{"formula": "AlCr3O6", "sg": "P-3m1", "xc": "r2SCAN+U", "atomic volume [Å^3/atom]": 10.3}
{"formula": "TiTaWIr", "sg": "F-43m", "xc": "DFT (r2SCAN)", "Ti-3d N(E_F) per eV per Ti atom": 0.17, "Ta-5d N(E_F) per eV per Ta atom": 0.15, "W-5d N(E_F) per eV per W atom": 0.16, "Ir-5d N(E_F) per eV per Ir atom": 0.093}
{"formula": "HfTaFeCo", "sg": "F-43m", "xc": "DFT (r2SCAN)", "reflectivity at 450 nm [%]": 50, "reflectivity at 550 nm [%]": 51, "reflectivity at 633 nm [%]": 52, "reflectivity at 650 nm [%]": 52}
{"formula": "Ag2HgGeF8", "sg": "P2/m", "xc": "DFT (r2SCAN)", "number of electrons in occupied 4p states per Ge atom": 0.7, "normalized first moment of the occupied Ge 4p projected density of states about the VBM [eV]": -6.31, "number of electrons in occupied 2p states per F atom": 5.6, "normalized first moment of the occupied F 2p projected density of states about the VBM [eV]": -4.26}
{"formula": "BaRhSbO6", "sg": "P312", "xc": "DFT (r2SCAN)", "main component V_zz of the EFG tensor at Sb [×10²¹ V/m²]": 4.22, "η_Q(Sb)": 0.00, "absolute value of eQV_zz/h at the antimony nucleus [MHz]": 55.5, "highest NQR transition frequency for Sb [MHz]": 16.6, "main component V_zz of the EFG tensor at O [×10²¹ V/m²]": 7.74, "η_Q(O)": 0.85}
{"formula": "KFePaO5", "sg": "C2/c", "xc": "r2SCAN+U shifted to the HSE06 gap", "RI (long-wavelength limit)": 2.20, "high-frequency dielectric constant ε_∞": 4.85, "index of refraction at 589 nm": 2.43, "Δn (long-wavelength limit)": 0.312, "589 nm birefringence": 0.793, "energy at which direct absorption first reaches 1 per micrometre [eV]": 1.76}
{"formula": "Na3Ba2US6", "sg": "C2/m", "xc": "r2SCAN+rVV10 shifted to the HSE06 gap", "refractive index along c* at a wavelength of 589 nm": 2.18, "refractive index for 589 nm light polarised parallel to the b-axis": 2.25, "refractive index along the a axis at 589 nm": 2.26}
{"formula": "C10H10ClNO", "sg": "P21", "xc": "r2SCAN+rVV10", "computed minimum direct band gap [eV]": 2.26}
{"formula": "hafnium disulphide (HfS2)", "sg": "Fd-3m", "xc": "DFT (r2SCAN)", "energy separation ΔE to the next valence band [eV]": 0.00}
{"formula": "Ni5P6TeO24", "sg": "R3", "xc": "hybrid DFT (HSE06)", "computed band gap [eV]": 0.35}
{"formula": "Ca2Co4Ge3P", "sg": "P4mm", "xc": "DFT (r2SCAN)", "K_0 [GPa]": 102}
{"formula": "NiAu2Sn4", "sg": "R-3m", "xc": "DFT (r2SCAN)", "unscreened free-electron (Drude) plasma energy [eV]": 5.90, "smallest principal value of unscreened ħω_p [eV]": 5.25, "lowest-energy plasmon [eV]": 13.88, "−ε′/ε″ (633 nm)": 0.28, "solar-weighted absorptance of an optically thick sample [%]": 28, "VLT (10 nm film) [%]": 15}
{"formula": "Li4CeY3Se8", "sg": "R-3m", "xc": "DFT (r2SCAN)", "distance between the nearest lithium and selenium atoms [Å]": 2.81, "distance between the nearest yttrium and selenium atoms [Å]": 2.87, "distance between the nearest cerium and selenium atoms [Å]": 2.94}
{"formula": "Rb2LaAcSe4", "sg": "P2/m", "xc": "r2SCAN+rVV10", "electron effective mass for density of states calculations [m_e]": 1.0, "300 K effective density of conduction-band states N_C [per cm³]": 2.6e+19, "ΔE to next CB [eV]": 0.03, "effective hole mass [m_e]": 1.3, "density-of-states mass m_d* for holes [m_e]": 2.3, "N_v at 300 K [per cm³]": 8.6e+19}
{"formula": "Sn3Bi2Sb6", "sg": "R-3m", "xc": "hybrid DFT (HSE06)", "computed band gap [eV]": 0.00}
{"formula": "CrGeON", "sg": "P4/mmm", "xc": "DFT (r2SCAN)", "main component V_zz of the EFG tensor at N [×10²¹ V/m²]": -3.27, "η_Q(N)": 0.00, "absolute value of eQV_zz/h at the nitrogen nucleus [MHz]": 1.62, "highest NQR transition frequency for N [MHz]": 1.21}